β-Ge3N4(0001) surface, slab thickness = 6.2 Å by LDA -> ionisation energy 6.53 eV
As2 Ba1 Ca2(100) surface (No. 36), slab thickness = 4.6 Å by WC -> ionisation energy 2.64 eV